DFT results

## hydroxylated wurtzite ZnO(0001) with a bridging OH density of 5.6 × 10¹⁴ cm⁻², surface Zn atom (bonded to 4 O; 1.3 Å below the adsorbate-free surface's top heavy atom; one of 2 alike) beside the adsorbed product of the step O-H* + ZnMe2 → O-ZnMe* + CH4, 0.92 nm⁻² coverage
r²SCAN ΔSCF on r²SCAN+rVV10 geometries results
remark: its lab check passed, but had no case like this; the slab has an unscreened polarization field; the slab's own field lowers the top's lines by roughly 0.2 eV against the substrate's; its calibration, in a metal, may not carry over; the product may have lower forms
Zn 2p3/2 BE (vs. E_vac of the adsorbate-free surface, one-point calibration to experiment): 1024.43 eV